Simulation summary

Within DFT (r2SCAN), SrCaCuGa (space group Amm2) is found to have a D(E) averaged from about 0.2 eV below to about 0.2 eV above EF of 0.783 states/eV per atom, an average Fermi velocity of 4.212 10⁵ m/s, a direction-averaged Drude plasma frequency of 4.286 eV and a direction-averaged resistivity scaling figure of merit (ρ0λ) of 14.87 10⁻¹⁶ Ω m².

ordered Sr2.5Ca0.5Ga2As4 (space group C2) was studied in HISS, where its calculated energy gap equals 1.63 eV.

Within DFT (r2SCAN), Rb2AuAgS2 (space group C2/m) is found to have a calculated energy gap of 1.98 eV.

Within DFT (LDA), YRhTe (space group F-43m) (-2.4% biaxial strain in (111), no Poisson relaxation) is found to have a strain energy of 23.61 meV/atom and an average in-plane stress (tensile positive) of -7.338 GPa.

Within DFT-PBEsol, YCd2PO6 (space group R-3) is found to have an electron effective mass m* of 0.33 m_e.

Ca2PbTe3 (space group P-3m1) was studied in TASK (remark: doubtful), where its electron effective mass m* equals 0.36 m_e.

Within HISS, K2Li4PSb (space group Pmm2) (remark: without LO-TO splitting) is found to have a top zone-centre optical mode of 462 cm^-1.

CuC2N3 (space group Cmcm) was studied in HISS, where its calculated direct band gap equals 4.684 eV.

Within AM05, Sc3GaAl3Ge2 (space group P-62m) is found to have a formation energy from the elements of -0.59 eV/atom.

Within PET-OMat-S (machine-learned potential), Ta3Cr2 (space group R-3m) (remark: without LO-TO splitting) is found to have a top zone-centre optical mode of 244 cm^-1.

MgSe2 (space group Pnnm) (in the MgTe2 lattice) was studied in DFT-PBEsol (remark: without LO-TO splitting), where its top zone-centre optical mode equals 235 cm^-1.

Within GW (G0W0@r²SCAN), chalcostibite CuSbS2 ([001] axis strained uniaxially by -0.5%) is found to have a calculated energy gap of 1.11 eV. In the lab, CuSbS2 (Pnma) shows an optical gap of 1.5 eV (surface oxidised to antimony oxide, optical measurements).

Within hybrid DFT (HSE06), Li4ZnN2 (space group R-3m) is found to have a calculated direct band gap of 3.112 eV.

Within DFT (r2SCAN), ordered Nb0.5Ta0.5Al5 (space group P312) is found to have a 300 K lattice-scattering resistivity in the basal plane of 48.67 μΩ cm, a phonon-limited resistivity along the c axis at 300 K of 37.40 μΩ cm, an electron-phonon coupling parameter of 0.549 and an electron mean free path (EMFP) at 300 K of 4.638 nm.

Within DFT (r2SCAN), Ca2PdNiZn (space group Imm2) (at 20 GPa) is found to have a largest Pd–ligand distance in the first coordination shell of 2.818 Å and a change in cell volume of -17.98 %.

CaCu5-type SrPt5 was studied in HSEsol, where its D(E) averaged from about 0.2 eV below to about 0.2 eV above EF equals 0.442 states/eV per atom.

Within DFT-PBEsol, ordered Ga0.5Al0.5N (space group P4/mmm) (+2% biaxial strain parallel to (100)) is found to have a strain energy of 12.31 meV/atom and an average in-plane stress (tensile positive) of 11.29 GPa.

Within DFT-PBEsol, In2AlBAs4 (space group Amm2) (+2.25% biaxial strain in (001), no Poisson relaxation) is found to have a calculated energy gap of 0.00 eV.

Within SevenNet-l3i5 (machine-learned potential), CuSnAsSb (space group R3m) is found to have a c44 of 8.23 GPa, a Voigt-Reuss-Hill Poisson ratio ν_VRH of 0.387, a polycrystalline P-wave velocity of 3.450 km/s, a transverse acoustic velocity vT in polycrystalline form of 1.479 km/s and a Debye temperature ΘD from the average sound velocity of 165.6 K.

Within DFT (r2SCAN), KAuO2 (space group Cmcm) (-0.75% biaxial strain parallel to (001)) is found to have a largest O–ligand distance in the first coordination shell of 2.010 Å and a lattice strain Δd/d0 of the (001) planes of 0.212 %.

Sr2FeAuO6 (space group R-3) was studied in MACE-MPA-0 (machine-learned potential) (remark: not the ground state), where its atomic volume equals 13.0 Å³ per atom.

Within DFT-PBEsol, Y4Te3S4 (space group C2/m) (+3.6% shear strain between [100] and [010]) is found to have a calculated energy gap of 1.29 eV.

Ta2VSiC4 (space group P3m1) was studied in DFT (r2SCAN) (remark: without LO-TO splitting), where its top zone-centre optical mode equals 708 cm^-1.

Within PET-OMat-S (machine-learned potential), Ga7P4Sb3 (space group R3m) (remark: without LO-TO splitting) is found to have a top zone-centre optical mode of 344 cm^-1.